First-principles data

## ordered Hf$_{0.25}$Zr$_{0.75}$P (space group Pm$\bar{3}$m), neutral phosphorus-on-hafnium antisite, vs. pure elements, 32 atoms/cell
MACE-MPA-0 (machine-learned potential) results
E$_{form}$: 4.1 eV

## Hg3Zn5S8 (space group Pm), neutral S vacancy (site 2 of 8), 32-atom cell, from the pure elements
AM05 results
remark: doubtful: it includes the strain energy of another functional's geometry
E$_{form}$: 2.2 eV

## Sc$_2$Zn$_2$O$_5$ (space group P$\bar{3}$m1), neutral vacant zinc site, vs. pure elements, 36 atoms/cell
r2SCAN meta-GGA results
E$_{form}$: 5.4 eV

## Ba$_2$SrAg$_2$ (space group P4/mbm), neutral strontium-on-barium antisite, vs. pure elements, 30 atoms/cell
MACE-MPA-0 (machine-learned potential) results
E$_{form}$: 0.0 eV

## Sr$_2$TlInI$_6$ (space group R3), neutral vacant strontium site (site 1 of 2), vs. pure elements, 30 atoms/cell
DFT-LDA results
remark: doubtful: it includes the strain energy of another functional's geometry
E$_{form}$: 4.9 eV

## ZnIn$_5$Te$_8$ (space group C2), neutral vacant indium site (site 2 of 4), vs. pure elements, 28 atoms/cell
r2SCAN meta-GGA results
E$_{form}$: 0.6 eV

## TiTa$_2$NbCo$_8$ (space group Pmm2), neutral vacant tantalum site (next to 12 Co, 2 Nb and 2 Ta), vs. pure elements, 24 atoms/cell
SevenNet-l3i5 (machine-learned potential) results
E$_{form}$: 2.5 eV

## Hf$_2$Ta$_2$C$_3$N (space group Pmmm), neutral carbon-on-nitrogen antisite, vs. pure elements, 32 atoms/cell
DFT (PBEsol) results
E$_{form}$: 1.4 eV